* Lu14Si14O47 (space group C2/m): r²SCAN theoretical bandgap 4.36 eV
* monoclinic Ba2 O6 Re1 Tl1 (space group P2₁/c): HSE06 theoretical bandgap 2.46 eV
* rhombohedral In5 Pt3 (space group R3̄m): r²SCAN theoretical bandgap 0.00 eV
* trigonal Cu1 Ga1 S12 Zn10 (space group P3): r2SCANh theoretical bandgap 2.75 eV
* rhombohedral As2 Mg2 Te1 Zn2 (space group R3̄m): HSE06+D3 theoretical bandgap 0.88 eV
* tetragonal Sb1 Sn4 Te3 (space group I4/mmm): r2SCAN+rVV10 theoretical bandgap 0.00 eV
* tetragonal Ac1 O3 Ti1 (space group I4/mcm): r²SCAN theoretical bandgap 0.00 eV
* monoclinic Hg1 O7 Zn6 (space group C2): DD-RSH-CAM with spin-orbit coupling theoretical bandgap 3.37 eV